Computed values

Formula & Symmetry & Case & Functional & Valence band maximum below the vacuum level [eV] \\
\hline
orthorhombic germanium monoxide & Imm2, orthorhombic & nanosheet, 4-layer stack & r²SCAN+rVV10 & 5.87 \\
Ag2CrGaF8 & Cmmm & (010) surface, 7.6 Å film & HISS & 9.04 \\
MgS2 & R-3m & (11-20) surface, 9.8 Å film & LDA & 4.99 \\
hexagonal CuSrSb & P6$_{3}$/mmc, hexagonal & (11$\bar{2}$0) surface plane, thickness t = 6.7 Å & PBEsol & 3.85 \\
tetragonal Al$_{2}$Ga$_{2}$InN$_{5}$ & I4mm, tetragonal & (110) surface plane, thickness t = 8.6 Å & r2SCAN & 4.51 \\
orthorhombic Ni$_{2}$CoVSi$_{5}$ & Imm2, orthorhombic & (010) surface plane, thickness t = 3.8 Å & HSE06 & 4.60 \\
cesium borohydride & - & (001)-cut slab, ~14 Å thick, indexed on the ordered crystal's axes & PBEsol+D3(BJ) & 6.37 \\
orthorhombic In$_{3}$P$_{2}$Sb & Cmc2$_{1}$, orthorhombic & (110) surface plane, thickness t = 12.7 Å & PBEsol & 5.02 \\